Formula & Space group & Method & Strain at the best match to Ge(001) that keeps its symmetry [%] & Smallest cell that fits Ge(001) within 2% [Å²] & Strain at the best simple match to Ge(001) that keeps its symmetry [%] & Strain at the best simple match to Ge(001) [%] \\
\hline
Aurivillius-phase barium bismuth tantalate & I4/mmm, tetragonal & r2SCAN & 1.9 & 16 & 1.9 & 1.9 \\